Simulation summary

Compound & Theory & Remark & Result \\
\hline
dissociation of adsorbed AlHCl into adsorbed AlH and Cl on Ru(0001) & RPBE//rev-vdW-DF2 & - & forward activation barrier from the adsorbed reactant 1.06 eV \\
dissociation of adsorbed BH2F into adsorbed BHF and H on Mo(110) & optB88-vdW//rev-vdW-DF2 & the same calculation in rev-vdW-DF2 missed its lab check & forward activation barrier from the adsorbed reactant 0.08 eV; saddle-point energy with respect to the gaseous reactant -1.86 eV \\